Computed values

CdAu5Si (space group Cmcm, no. 63) was studied in r2SCAN, where its calculated band gap equals 0.00 eV.
Within r2SCAN, RaTiO3 (space group P4mm) is found to have a calculated band gap of 2.22 eV.
Within r2SCAN+rVV10, the CuAg3Si2Te6 (101) surface (space group P1, no. 1) (remark: may be polar) is found to have a surface energy of 0.41 J/m².
CsCl-type RhMn was studied in r2SCAN, where its energy of formation equals -0.42 eV per atom.
Within r2SCAN, TiSc3B8 (space group Cmmm, no. 65) is found to have a net moment of 0.01 μB per atom.
CdZnInSbTe2 (space group Pmn21) was studied in HSE06, where its calculated band gap equals 1.07 eV.
AlN (aluminum nitride) (space group Pbam, no. 55) was studied in r2SCAN, where its bulk modulus equals 208 GPa. In experiments on AlN (P63mc), the bulk modulus is 201 GPa.
Within r2SCAN with the coupling to phonons, Zr2Nb2In (space group P4/nmm) is found to have a Sommerfeld coefficient γ in r2SCAN of 23.55 mJ/(mol K²).
Within r2SCAN, PdHfO4 (space group Cmmm) is found to have a shear modulus of 91.7 GPa and a Young's modulus of 242 GPa.
PdTlF5 (space group P2_12_12_1, no. 19) was studied in r2SCAN, where its net moment equals 0.00 μB per atom.
Within r2SCAN, TiZrC2 (space group R-3m, no. 166) is found to have a resistivity at 300 K of 16.3 μΩ cm.
Mn2NaTe3 (space group P6_3/mmc, no. 194) was studied in r2SCAN+DMFT at 600 K with no U on the anions and a fixed double counting, paramagnetic, from the conductivity under 0.5 eV, where its plasma energy of the conductivity under 0.5 eV by DMFT equals 2.38 eV.
ZnSnTeO6 (space group P42nm) (temperature: 300) was studied in Boltzmann equation in PET-MAD, on a structure that the potential relaxed and DFT didn't, where its share of the lattice thermal conductivity that is tunnelling between modes at 300 K by the Boltzmann equation in a learned potential equals 2.76 %, its share of the heat-carrying phonons' scattering that is by four-phonon collisions at 300 K by the Boltzmann equation in a learned potential equals 6.5 %, its free path beyond which half of the heat is carried at 300 K by the Boltzmann equation in a learned potential equals 53.3 nm, its lattice thermal conductivity along a at 300 K by the Boltzmann equation in a learned potential equals 14.21 W/(m K), its lattice thermal conductivity along b at 300 K by the Boltzmann equation in a learned potential equals 14.21 W/(m K) and its lattice thermal conductivity along c at 300 K by the Boltzmann equation in a learned potential equals 13.62 W/(m K).
Within r2SCANh, Ti3PbO7 (space group I-4m2, no. 119) is found to have a calculated least direct gap of 3.16 eV, a calculated band gap with spin-orbit coupling of 2.55 eV, a density of 6.05 g/cm³ and an energy above competing phases of 75 meV/atom. As measured, Ti3PbO7 (monoclinic, P21/m) has a density of 5.79 g/cm³.
Within an independent-particle absorption spectrum (r2SCAN, shifted to HSE06's gap), alpha-mercurous molybdate is found to have a calculated height of the onset of absorption above the band gap of 0.12 eV, a birefringence at 589 nm of 0.637 and a refractive index at 589 nm of 2.67.
C2O2F6 (space group C2) was studied in HSE06, where its calculated band gap equals 7.59 eV.
Ta2Sc2Ca3BaO12 (space group Pn-3, no. 201) was studied in r2SCAN, where its calculated least direct gap equals 4.10 eV.
the chalcopyrite CdSiSb2 (110) surface was studied in r2SCAN, where its ionization potential equals 4.92 eV.
NbZrSr2O6 (space group P2_1/c, no. 14) (start: r²SCAN) was studied in G₀W₀@r2SCAN, where its quasiparticle weight Z at the Fermi level by G0W0 from r2SCAN equals 0.56, its narrowing of the bands at the Fermi level by G0W0 from r2SCAN equals 9 % and its occupied bandwidth by G0W0 from r2SCAN equals 0.59 eV.
Within r2SCAN, Pt3Rb2S4 (space group Fmmm, no. 69) is found to have a bulk modulus of 28 GPa.
Os3Sc2Si (space group P6_3/mmc, no. 194) was studied in r2SCAN, with independent particles, where its film's extinction coefficient k at 365 nm equals 2.88 and its film's refractive index n at 365 nm equals 2.64.
Within r2SCAN, OsNiTa (space group Pnma, no. 62) is found to have a shear modulus of 107 GPa and a Young's modulus of 285 GPa.
Within HSE06, Sm3O7As (space group P2_1/c, no. 14) (remark: 4f levels left out) is found to have a calculated band gap of 4.25 eV.
Sc6Ir12Ga2Al3Sn (space group P4/mmm) was studied in r2SCAN, where its energy of formation equals -0.94 eV per atom.